Simulation summary

We ran rev-vdW-DF2 on adsorbed Mo(PF<sub>2</sub>)<sub>2</sub>(PF<sub>3</sub>)<sub>2</sub> on Mo(110) (remark: some starts fell apart, so it may be short-lived) and found that its shortest bond from adsorbate Mo to surface Mo is 2.67 Å, its d(P_ads–Mo_surf), shortest is 2.37 Å, its d(F_ads–Mo_surf), shortest is 2.31 Å, its longest Mo-P bond length in the adsorbate is 2.38 Å and its longest F-P bond length in the adsorbate is 1.73 Å.